Computed values

MgPt2Ga (P4/mmm)
functional: DFT (LDA)
energy of formation: -0.79 eV/atom

Hf2In2N (No. 166)
functional: PET-MAD-S 1.6 (machine-learned potential)
volume: 18.6 Å³/atom

lithium aluminum selenide (No. 164)
functional: PET-MAD-S 1.6 (machine-learned potential)
remark: without LO-TO splitting
top optical phonon: 423 cm-1

KTlInNbTe4 (No. 23)
functional: DFT (r2SCAN)
mean electron mass: 0.88 m_e

Ta2W2Ag (I4/mmm), on the lattice of Ta2W2Ru
functional: optB86b-vdW
density of states within about 0.2 eV of the Fermi level: 0.788 states/eV per atom

Sn2TeSe5S (Cm)
functional: rVV10
energy of formation: -0.22 eV/atom

LaReSi2 (No. 63)
functional: DFT (PBEsol)
elastic Debye temperature: 332.5 K

SrCaPb2O6 (No. 26)
functional: DFT (r2SCAN)
volume: 14.2 Å³/atom

GeAlSbSe (No. 156)
functional: BEEF-vdW
remark: without LO-TO splitting
top optical phonon: 378 cm-1

NiAs-type cobalt(II) sulfide
functional: DFT (LDA)
density of states within about 0.2 eV of the Fermi level: 0.793 states/eV per atom
mean Fermi velocity: 3.226 10⁵ m/s

Sc2IrCu (Fm-3m), +2.4% biaxial strain in the (110) plane, other dimensions held
functional: DFT (LDA)
density of states within about 0.2 eV of the Fermi level: 0.642 states/eV per atom
mean Fermi velocity: 4.629 10⁵ m/s

NiSi (P63/mmc)
functional: DFT (PBEsol)
lowest optical phonon at the zone centre (negative if imaginary): 183.0 cm⁻¹

InSb3Se3Te3 (No. 6)
functional: BEEF-vdW
remark: doubtful: the gap is so narrow that the bands may be inverted
mean electron mass: 0.33 m_e

InAl3As2P2 (No. 156)
functional: hybrid DFT (HSE06)
lowest optical phonon at the zone centre (negative if imaginary): 54.74 cm⁻¹

Ta5WCN5 (No. 156)
functional: DFT (r2SCAN)
volume: 10.8 Å³/atom

Ba2CuAgO3 (Cm)
functional: r2SCAN+D4
mean electronic relative permittivity: 4.242
long-wavelength refractive index (mean over directions): 2.060